| Formula | Space group | Method | Magnetic moment per atom [μ_B/atom] |
|---|---|---|---|
| monoclinic RbBiZrS<sub>4</sub> | P2/m | r2SCAN+rVV10 | 0.00 |
| Y5Pb3 | P63/mcm | r²SCAN | 0.05 |
| tetragonal Rb<sub>2</sub>MnCrF<sub>6</sub> | P4/mmm | r2SCAN+U | 0.00 |
| trigonal CdAsBr<sub>2</sub> | P-3m1 | r2SCAN+rVV10 | 0.00 |